Calculated properties

Q: What does DD-r2SCAN give for a pair made of substitutional bismuth and substitutional gold (BiSi–AuSi) in c-Si (total spin moment of 0 μB in the 0 charge state and 1 μB in the -1 charge state) (remark: the spin is unsure; such values missed their lab check)?
A: The relaxation energy (charge 0, from the geometry of charge -1) is 0.10 eV, the Huang Rhys factor (charge 0, from the geometry of charge -1) is 7.3, the effective phonon energy (charge 0, along the 0/-1 configuration coordinate) is 14 meV, the relaxation energy (charge -1, from the geometry of charge 0) is 0.10 eV, the Huang Rhys factor (charge -1, from the geometry of charge 0) is 7.6 and the effective phonon energy (charge -1, along the 0/-1 configuration coordinate) is 14 meV.